Computed values

Q: What does optB86b-vdW on r²SCAN geometries give for dissolved Mg in RhAl in Pm-3m (rich limits set by the pure elements or spontaneous vacancies, ignoring other compounds) (remark: the same calculation in r2SCAN missed its lab check; this route is in doubt)?
A: The Q (V_Rh mechanism, equilibrium, Rh-rich, from the most stable site) is 9.24 eV and the Al-rich equilibrium activation enthalpy of diffusion via V_Rh, with its most stable site as the zero of energy is 4.04 eV.